DFT results

At the r2SCAN level, Y$_6$InP$_2$S$_3$ [C2/m] shows a formation energy per atom of -1.83 eV/atom.
At the r2SCAN+rVV10 level, K$_4$P$_2$S$_6$ [P2$_1$/c] shows an n-type DOS effective mass of 3.0 m0, a conduction-band effective DOS at 300 K of 1.3e+20 cm^-3, a CB1–CB2 separation of 0.00 eV, an effective hole mass of 5.7 m0, a m*$_{DOS}$,h of 5.9 m0 and a valence band effective density of states N$_v$ at 300 K of 3.6e+20 cm^-3.
At the r2SCAN+rVV10 shifted to the HSE06 gap level, Ac2CdCl8 [C2/m] shows a refractive index at 31° from [001] at a wavelength of 589 nm of 1.82, a refractive index n at 32° from [100] (λ = 589 nm) of 1.87 and a b-axis refractive index at 589 nm of 1.91.
At the r2SCAN with spin–orbit coupling level, ZnBe$_2$Se$_3$ [Cc] shows a valence-band spin-orbit splitting Δ$_{SO}$ of 0.41 eV, a valence-band spin-splitting energy of 1 meV, a spin-splitting parameter α of the valence band of 0.06 eV Å and a conduction-band spin splitting of 0.00 meV.